{"formula": "bare Ru(0001)", "case": "reaction RuCp2 → C10H9Ru* + H* (by C-H scission; RuCp2 = bis(cyclopentadienyl)ruthenium) at a full inhibitor layer of butanal (bound by butanal → C4H7O* + ½ H2; 3.8 per nm²), less one molecule per cell,, 1.57 nm² cell", "xc": "r²SCAN+rVV10", "remark": "the inhibitors move aside, over an unknown barrier", "Bader charge of the reacting Ru atom at the transition state [e]": 0.07, "Bader charge of the reacting C atom at the transition state [e]": -0.32, "Bader charge of the reacting H atom at the transition state [e]": 0.00}